DFT results

DD-r²SCANH run on AlInGaScN4 [#6], 1:1 superlattice (remark: doubtful: the cells may differ in a second way, such as a distortion that only some of them made, so their differences needn't come from the stated change) finished: energy at which optical absorption first reaches 10 per micrometre = 4.372 eV
DFT-HSE06 run on Ca2SiGeO6 [#225], 1:1 superlattice finished: CBM effective mass = 0.32 m_e
PET-MAD-S 1.6 (machine-learned potential) run on Ga2ZnMgTi2 [#164], 2:2 superlattice finished: formation energy = -0.26 eV/atom
DFT-HSE06 run on BiMnNi6 [#225], 1:1 superlattice (remark: doubtful: it includes the strain energy of another functional's geometry) finished: formation energy = -0.04 eV/atom